{"compound": "IrAl6Si2", "space_group": "P-62m", "system": "(10-10) surface, 17.3 Å film", "method": "PBEsol", "density of states within about 0.2 eV of the Fermi energy [states/eV per atom]": 0.248}
{"compound": "TaV5W6 (001)", "space_group": "Immm", "system": "19.6 Å slab", "method": "r2SCAN", "electron work function [eV]": 4.86}
{"compound": "Cu2SnCl6", "space_group": "R3", "system": "Cl-site I (ICl) (site 2 of 2), on 1 of 24 sublattice sites", "method": "r2SCAN+D3(BJ)", "substitutional energy [eV]": 0.77}
{"compound": "CaGa4 (100)", "space_group": "I4/mmm", "system": "13.0 Å slab", "method": "BEEF-vdW", "remark": "doubtful: it includes the strain energy of another functional's geometry", "surface energy per unit area [J/m²]": 0.54}
{"compound": "ilmenite-type MgGeO3", "space_group": "R-3", "system": "W substituting for Ge, 1 in 8", "method": "r2SCAN", "lattice parameter along the a axis [Å]": 4.991, "unit cell dimension c [Å]": 13.75, "mean dopant-site bond length (CN = 6) [Å]": 2.021, "relative change in mean atomic volume [%]": 1.980}
{"compound": "ordered Ge0.5Si0.5O2", "space_group": "Cmmm", "method": "HISS", "calculated largest gap near EF [eV]": 6.700, "calculated energy of the lowest unoccupied state relative to the highest occupied state [eV]": 6.700}
{"compound": "Sn4S3Se4Te", "space_group": "Pm", "system": "neutral Sn-on-S antisite (site 3 of 3), 24-atom cell, from the pure elements", "method": "r2SCAN", "remark": "doubtful: it includes the strain energy of another functional's geometry", "ΔEf [eV]": 1.82}
{"compound": "MAX-phase Ti2AlN (10-10)", "system": "7.7 Å slab", "method": "r2SCAN", "mean distance to the closest neighbouring atom [Å]": 2.205, "distance between the top and bottom atomic planes of the slab [Å]": 6.969, "separation of the closest pair of atoms [Å]": 2.018}
{"compound": "Sc4FeBi (001)", "space_group": "C2/c", "system": "5.2 Å slab", "method": "HSE06", "remark": "doubtful: it includes the strain energy of another functional's geometry", "surface energy per unit area [J/m²]": 1.25}
{"compound": "Ti7Al6", "space_group": "R-3m", "system": "neutral Ti vacancy (16-fold site), 52-atom cell", "method": "r2SCAN", "density of states within about 0.4 eV of the Fermi energy [states/eV per atom]": 0.753}
{"compound": "Ba2Sc2O5", "space_group": "Pbam", "system": "O-site P (PO) (site 2 of 3), on 1 of 20 sublattice sites", "method": "HSE06", "lattice parameter along the a axis [Å]": 5.987, "lattice parameter b [Å]": 11.81, "unit cell dimension c [Å]": 4.134, "mean dopant-site bond length (CN = 2) [Å]": 2.468, "relative change in mean atomic volume [%]": 4.283}
{"compound": "Ir3RhAl4 (100)", "space_group": "I4/mmm", "system": "4.2 Å slab", "method": "PET-OMAD-S (machine-learned potential)", "surface energy per unit area [J/m²]": 2.19}